Computed values

Crystal  Case  Method  Remark  Lower bound on the base-10 logarithm of the uptake rate on Ru(0001) relative to SiO2 at 150 °C  Lower bound on the base-10 logarithm of the uptake rate on Ru(0001) relative to SiO2 at 250 °C  Upper bound of log_10(r_Ru(0001)/r_SiO2), r = uptake rate, at 150 °C  Upper bound of log_10(r_Ru(0001)/r_SiO2), r = uptake rate, at 250 °C
pair of bare Ru(0001) and, as its reference, amorphous SiO2 with 4.1 OH/nm²  initial uptake of RuO4 after the inhibitor 1,2,4-triazole (100 Pa; a layer with a one-molecule gap in each cell wherever it stays), precursor at 10 Pa  transition-state theory on optB88-vdW//r2SCAN+rVV10 (no better than guessing on published processes)  r2SCAN+rVV10 missed its lab check on sticking probabilities; first steps on ideal surfaces, not a film's selectivity; one patch of a glass that a learned potential made; the limits are for a further step that takes 1 s or no time; the slab has a lower form; this approach missed its lab check on selectivity; uptake on Ru(0001) may be too high  10.1  9.0  22.2  21.1